Calculated properties

* MoRu2Ni (P4/mmm), Au substituting for Ru, 1 in 16: DFT-PBEsol density of states within about 0.4 eV of the Fermi level 0.843 states/eV per atom
* Mg2Pt5Cu (I4/mmm): mBEEF density of states within about 0.4 eV of the Fermi level 0.578 states/eV per atom